Computed values

Within hybrid DFT (HSE06), Zn on Al's site next to a vacancy of Al in wurtzite AlN [P63mc] (charge 0, spin 1, about Cs symmetry, nucleus: N with 3 Al at 1.89 Å, with the most spin) (remark: the ground state is unsure; may be spin-contaminated) is found to have a principal ¹⁴N hyperfine value (smallest in size) of -5.80 MHz, a principal ¹⁴N hyperfine value (middle in size) of -6.02 MHz, a principal ¹⁴N hyperfine value (largest in size) of 51.1 MHz and a core-polarization part of the isotropic ¹⁴N hyperfine coupling of -18.9 MHz.